First-principles data

Cs2AgIrCl6 [Fm-3m] | mBEEF | hole eff. mass (directional harmonic avg.): 3.078 mₑ
HgMnF6 [R-3], neutral Hg vacancy, 32-atom cell | r2SCAN meta-GGA | total spin moment m_s of the cell: 10 μB | largest local magnetic moment (spin contribution): 2.566 μB